Computed values

Crystal & Symmetry & Functional & EFG tensor eigenvalue V$_{zz}$ for Ni [×10²¹ V/m²] & Asymmetry parameter of the electric field gradient at Ni & Ni quadrupolar coupling magnitude [MHz] & Highest zero-field quadrupole resonance frequency of the Ni nuclei [MHz] \\
\hline
NiPt$_2$Sn$_4$ & R-3m & r2SCAN & -5.24 & 0.00 & 20.5 & 10.3 \\